[HSE06+D3] CsNdCdTe3 [Cmcm, No. 63]: E_f = -1.28 eV per atom
[PBEsol] Ni7PdSi8 [P-1]: shear modulus G = 81 GPa, Young's modulus (Y) = 211 GPa
[the study of a defect in DD-RSH-CAM (with r2SCAN+rVV10's lattice and size correction)] wurtzite CdS [P63mc, No. 186], hydrogen interstitial: defect acceptor ionization energy E_A − E_V from DD-RSH-CAM = 2.55 eV, DD-RSH-CAM energy separation between the deepest defect level and the nearer of the VBM and CBM = 0.27 eV, interstitial H donor level below the CBM (DD-RSH-CAM) = 0.27 eV, E_f(H_i⁺) at the VBM (DD-RSH-CAM, relative to H2 gas) = -0.21 eV
[r2SCAN] TbMn2Si2 [I4/mmm, No. 139]: crystallographic density D_x = 6.49 g cm⁻³, energy relative to competing phases = -55 meV atom⁻¹, DOS(E_F) = 0.62 per eV per atom